Computed values

amorphous In-Zn-O with In:Zn = 1:2, O atom (bonded to 1 In and 3 Zn; 3.31 Å from the defect) at an O vacancy holding one H (charge +1; as H on metal; the missing O was bonded to 4 Zn; nearest metals Zn at 1.8 Å, Zn at 1.8 Å, Zn at 2.0 Å, Zn at 2.4 Å and Zn at 3.1 Å) by r2SCAN meta-GGA (remark: not checked against measurements; a learned potential made the glass; without the cell's charged background, about 0.2 eV higher per unit of positive charge; with the core hole its sign may differ) => initial-state O 1s core-level shift (CLS) from the mean O binding energy in the defect-free film -0.20 eV, O 1s binding energy shift without final-state effects, relative to the same atom in the absence of the defect 0.18 eV